First-principles data

Compound; Space group; System; expt.; Theory; Result
orthorhombic Mg9Be intermetallic; Pmmn; (010) facet; -; r2SCAN; vacuum work function 3.83 eV
orthorhombic AcSnGe (actinium tin germanide); Cmcm; (131) facet; -; LDA; E_surf 0.73 J m-2
CaHf2Be3; R-3m; -; -; r2SCAN; formation energy -0.02 eV/atom
cubic Cs2InGaF6 (cesium indium gallium fluoride); Fm-3m; gap: HSE06; -; the Bethe-Salpeter equation (on r2SCAN's bands, from HSE06's gap); first bright exciton energy (based on the HSE06 gap) 4.08 eV
tetragonal NaLi2Sc4W5Co2; P4/mmm; -; -; r2SCAN; "shear modulus G 38 GPa; modulus of elasticity 94 GPa"
orthorhombic K2Co3Ga13 intermetallic; Pmma; (001) facet, no spin; -; r2SCAN+rVV10; E_surf 0.49 J m-2
trigonal GdIn3Ga8F36 (gadolinium indium gallium fluoride); P-3; -; -; r2SCAN; "mass per unit volume 4.45 g/cm3; formation energy with respect to competing phases 27 meV/atom; cohesion energy 4.35 eV/atom"
tetragonal Ni5Pd4 intermetallic; I4/mmm; -; -; r2SCAN; net spin moment 0.61 μB per atom
HfZrOsIn2; I4mm; -; -; r2SCAN; formation energy -0.32 eV/atom
orthorhombic BeSiO3; Ibam; -; -; r2SCAN; calculated bandgap energy 6.36 eV
Hf5Pt2In4; Pnma; -; -; r2SCAN; B_0 127 GPa
CsNa2; Fd-3m; -; -; r2SCAN; volume 59.2 Å³ per atom
orthorhombic Sn3VMo3SbO16; Cmm2; -; -; r2SCAN; formation energy -1.94 eV/atom
rhombohedral Cs3Ga13As10 (cesium gallium arsenide); R-3; -; -; r2SCAN+rVV10; formation energy -0.41 eV/atom
tetragonal Pd4S (palladium sulfide); P-42_1c; -; formation enthalpy = -67 kJ/mol (298 K); r2SCAN; formation energy -0.22 eV/atom
orthorhombic TlInTeO6(001) slab; Cmmm; -; -; r2SCAN+rVV10; E_surf 1.36 J m-2